First-principles data

## pyrite-type platinum(IV) oxide, (111) biaxial strain, ε = -2.4%
DFT-PBEsol results
strain energy: 21.21 meV atom⁻¹
direction-averaged in-plane stress σip (positive for tension): -14.56 GPa

## SiP2O6F2 (No. 147), (0001) biaxial strain, ε = -1.5%
MACE-MPA-0+D3(BJ) (machine-learned potential) results
strain energy: 2.193 meV atom⁻¹
direction-averaged in-plane stress σip (positive for tension): -1.939 GPa

## Co2AuSn (No. 123), (100) biaxial strain, ε = +1%
PET-OMat-S (machine-learned potential) results
strain energy: 2.072 meV atom⁻¹
direction-averaged in-plane stress σip (positive for tension): 2.180 GPa

## HfZrB (No. 10), +1.6% biaxial strain parallel to (001), zero out-of-plane strain
MACE-MPA-0 (machine-learned potential) results
strain energy: 9.277 meV atom⁻¹
direction-averaged in-plane stress σip (positive for tension): 5.469 GPa

## C40 chromium disilicide (No. 180), (0001) biaxial strain, ε = -1.5%
DFT-r2SCAN results
strain energy: 8.064 meV atom⁻¹
direction-averaged in-plane stress σip (positive for tension): -7.675 GPa

## InAl3Sb2As2 (R3m), -2.25% biaxial strain in the (0001) plane, other dimensions held
mBEEF results
strain energy: 13.20 meV atom⁻¹
direction-averaged in-plane stress σip (positive for tension): -3.531 GPa

## Nb4Al3 (No. 139), (001) biaxial strain, ε = -3%
PET-OMat-S (machine-learned potential) results
strain energy: 22.97 meV atom⁻¹
direction-averaged in-plane stress σip (positive for tension): -7.168 GPa

## RuIn3 (P42/mnm), -2.4% uniaxial strain along [100], other dimensions held
MACE-MPA-0 (machine-learned potential) results
strain energy: 6.653 meV atom⁻¹
uniaxial stress (tension positive): -3.978 GPa

## CoIn2 (Fddd), +0.75% uniaxial strain along [001]
MACE-MPA-0 (machine-learned potential) results
strain energy: 0.437 meV atom⁻¹
uniaxial stress (tension positive): 1.006 GPa

## cubic potassium niobium oxide, -1% [001] uniaxial strain
r²SCAN+D3(BJ)-ATM results
strain energy: 1.669 meV atom⁻¹
uniaxial stress (tension positive): -4.274 GPa

## Ba2CuOsO6 (No. 87), (001) biaxial strain, ε = -1.5%
SevenNet-l3i5 (machine-learned potential) results
remark: doubtful
strain energy: 1.212 meV atom⁻¹
direction-averaged in-plane stress σip (positive for tension): -0.734 GPa

## C7H6FN3O4S2 (No. 1), (001) biaxial strain, ε = -1.2%
PET-OMAD-S+D3(BJ) (machine-learned potential) results
strain energy: 0.319 meV atom⁻¹
direction-averaged in-plane stress σip (positive for tension): -0.399 GPa

## CSi5 (No. 21), (010) biaxial strain, ε = +3%
DFT-r2SCAN results
strain energy: 20.14 meV atom⁻¹
direction-averaged in-plane stress σip (positive for tension): 6.349 GPa

## ordered CsAl0.5Ga0.5C2O6 (No. 2), +1% [100] uniaxial strain
PET-OMat-S (machine-learned potential) results
strain energy: 0.485 meV atom⁻¹
uniaxial stress (tension positive): 1.135 GPa

## β-tin(II) sulfide, (001) biaxial strain, ε = +1%
DFT-r2SCAN results
strain energy: 0.798 meV atom⁻¹
direction-averaged in-plane stress σip (positive for tension): 0.562 GPa

## Sr2CdGeN (No. 11), (001) biaxial strain, ε = -3%
PET-MAD-S 1.6 (machine-learned potential) results
strain energy: 14.29 meV atom⁻¹
direction-averaged in-plane stress σip (positive for tension): -3.118 GPa